Calculated properties

We ran LAK ΔSCF on r2SCAN geometries on an In atom (with a share of the trapped electrons; neighbours O at 2.10, 2.16, 2.16, 2.18 and 2.52 Å; nearest metal Ga at 3.19 Å; 2.14 Å from the defect) at an O vacancy (charge 0; the missing O was bonded to 3 In and 1 Ga; nearest metals In at 2.1 Å, In at 2.1 Å, Ga at 2.2 Å, In at 2.4 Å and In at 2.6 Å) in non-crystalline In–Ga–Zn oxide with [In]:[Ga]:[Zn] = 3:1:1 (remark: not checked against measurements; a learned potential made the glass; it may ionize in a larger cell) and found that its In 3d chemical shift in binding energy, referenced to the average of all In sites in the defect-free film is -0.46 eV.
When an In atom (with a share of the trapped electrons; neighbours O at 2.18, 2.32 and 2.46 Å; nearest metal Zn at 3.08 Å; 2.35 Å from the defect) at an O vacancy holding two H (charge 0; as one H on metal and a hydroxyl; the missing O was bonded to 3 In; nearest metals In at 2.0 Å, In at 2.1 Å, In at 2.3 Å, Zn at 3.0 Å and Zn at 3.2 Å) in non-crystalline InGaZnO4 is calculated with r2SCAN ΔSCF (remark: not checked against measurements; a learned potential made the glass; it may ionize in a larger cell; includes a lasting rearrangement of the glass), the In 3d chemical shift in binding energy, referenced to the average of all In sites in the defect-free film is -0.89 eV.
When an In atom (neighbours O at 2.11, 2.20, 2.22, 2.22 and 2.32 Å; H at 1.94 Å; nearest metal Ga at 3.06 Å; 1.94 Å from the defect) at an O vacancy holding one H (charge +1; as H on metal; the missing O was bonded to 3 In and 1 Ga; nearest metals In at 2.1 Å, Ga at 2.1 Å, In at 2.4 Å, In at 2.6 Å and In at 3.3 Å) in amorphous In-Ga oxide (In:Ga = 2:1) is calculated with LAK ΔSCF on r2SCAN geometries (remark: not checked against measurements; a learned potential made the glass; without the cell's charged background, about 0.2 eV higher per unit of positive charge), the In 3d chemical shift in binding energy, referenced to the average of all In sites in the defect-free film is 0.46 eV.
When an In atom (neighbours O at 2.11, 2.15, 2.16, 2.18 and 2.18 Å; nearest metal Ga at 3.06 Å) in amorphous In-Ga-Zn oxide (In:Ga:Zn = 2:2:1) (defect-free, quenched sample 2) is calculated with LAK ΔSCF on r2SCAN geometries (remark: not checked against measurements; a learned potential made the glass), the In 3d chemical shift in binding energy, referenced to the average of all In sites in the defect-free film is 0.38 eV.
We ran r2SCAN ΔSCF on an In atom (neighbours O at 2.01, 2.07, 2.08 and 2.58 Å; H at 1.89 Å; nearest metal Ga at 3.07 Å; 1.89 Å from the defect) at an O vacancy holding one H (charge +1; as H on metal; the missing O was bonded to 2 In and 2 Zn; nearest metals In at 2.0 Å, Zn at 2.2 Å, In at 2.3 Å, Zn at 2.6 Å and In at 3.4 Å) in amorphous In-Ga-Zn oxide (In:Ga:Zn = 4:2:3) (remark: not checked against measurements; a learned potential made the glass; without the cell's charged background, about 0.2 eV higher per unit of positive charge) and found that its In 3d chemical shift in binding energy, referenced to the average of all In sites in the defect-free film is 0.49 eV.
We ran LAK ΔSCF on r2SCAN geometries on an In atom (with a share of the trapped electrons; neighbours O at 2.11, 2.16, 2.25 and 2.41 Å; nearest metal In at 2.87 Å; 3.38 Å from the defect) at interstitial H (charge -1; as a hydroxyl; nearest metals Zn at 2.6 Å, In at 2.8 Å, In at 2.9 Å, In at 3.1 Å and In at 3.1 Å) in non-crystalline In–Ga–Zn oxide with [In]:[Ga]:[Zn] = 5:1:3 (remark: not checked against measurements; a learned potential made the glass; metals trap two of the electrons, and in HSE06 such forms are almost never as stable as charge +1; includes a lasting rearrangement of the glass; without the cell's charged background, about 0.2 eV higher per unit of positive charge) and found that its In 3d chemical shift in binding energy, referenced to the average of all In sites in the defect-free film is -0.25 eV.
When the indium–magnesium complex (InZn–MgZn) in zincite (zinc oxide) (charge +1, atom: In with 4 O at 2.06 to 2.07 Å, part of the defect) is calculated with r2SCAN ΔSCF (remark: such values missed their lab check, which had only other elements), the In 3d core-level binding energy shift relative to substitutional In on the Zn site in charge state +1 is 0.01 eV, the In 3d initial-state CLS vs. In_Zn (q = +1) is 0.00 eV and the final-state contribution to the In 3d core-level shift relative to In on the Zn site in charge state +1 is 0.01 eV.
When an In atom (neighbours O at 2.05, 2.10, 2.10, 2.14 and 2.26 Å; nearest metal In at 3.07 Å; 2.22 Å from the defect) at an O vacancy (charge +2; the missing O was bonded to 3 In and 1 Zn; nearest metals In at 2.2 Å, In at 2.2 Å, In at 2.4 Å, Zn at 2.9 Å and In at 3.6 Å) in amorphous In-Ga-Zn oxide (In:Ga:Zn = 2:1:1) is calculated with HSE06 ΔSCF on r2SCAN geometries (remark: not checked against measurements; a learned potential made the glass; includes a lasting rearrangement of the glass; without the cell's charged background, about 0.2 eV higher per unit of positive charge), the In 3d chemical shift in binding energy, referenced to the average of all In sites in the defect-free film is 0.51 eV.
We ran LAK ΔSCF on r2SCAN geometries on an In atom (neighbours O at 2.05, 2.12, 2.18, 2.23, 2.27 and 2.35 Å; nearest metal Zn at 3.07 Å) in non-crystalline In–Ga–Zn oxide with [In]:[Ga]:[Zn] = 3:1:2 (defect-free, melt-quenched sample 6) (remark: not checked against measurements; a learned potential made the glass) and found that its In 3d chemical shift in binding energy, referenced to the average of all In sites in the defect-free film is -0.06 eV.
When an In atom (bonded to 6 O at 2.07 to 2.32 Å; 2.0 Å into the amorphous InGaZnO4 from the interface) in a stack of a-SiO2/a-InGaZnO4 stack is calculated with r2SCAN ΔSCF on HSE06 geometries (remark: atoms' shifts narrowly missed their lab check; one small model of the interface), the In 3d CLS vs. mean BE inside a-InGaZnO4 is -0.23 eV.
We ran LAK ΔSCF on r2SCAN geometries on an In atom (neighbours O at 2.16, 2.19, 2.20, 2.21 and 2.25 Å; H at 1.81 Å; nearest metal In at 3.24 Å; 1.81 Å from the defect) at interstitial H (charge -1; as H on metal; nearest metals In at 1.8 Å, In at 2.1 Å, In at 3.1 Å, In at 3.5 Å and In at 3.7 Å) in a-InGaO (In:Ga = 3:1) (remark: not checked against measurements; a learned potential made the glass; usually not the lowest form at this charge; without the cell's charged background, about 0.2 eV higher per unit of positive charge) and found that its In 3d chemical shift in binding energy, referenced to the average of all In sites in the defect-free film is -0.61 eV.
We ran HSE06 ΔSCF on r2SCAN geometries on an In atom (with a share of the trapped electrons; neighbours O at 2.18, 2.22, 2.24, 2.32 and 2.36 Å; nearest metal In at 2.90 Å; 6.36 Å from the defect) at interstitial H (charge -1; as a hydroxyl; nearest metals In at 2.7 Å, In at 2.9 Å, In at 2.9 Å, In at 3.0 Å and In at 3.2 Å) in non-crystalline In2O3 (remark: not checked against measurements; a learned potential made the glass; the structure isn't a minimum in HSE06; it may ionize in a larger cell; metals trap two of the electrons, and in HSE06 such forms are almost never as stable as charge +1; includes a lasting rearrangement of the glass; without the cell's charged background, about 0.2 eV higher per unit of positive charge) and found that its In 3d chemical shift in binding energy, referenced to the average of all In sites in the defect-free film is -0.31 eV.